First-principles data

K2InGaS4 in C2/c by r²SCAN -> energy of formation -1.20 eV/atom
rhombohedral ordered Sn$_{0.5}$Ge$_{0.5}$Te in R3m by HSE06 -> calculated least direct gap 1.06 eV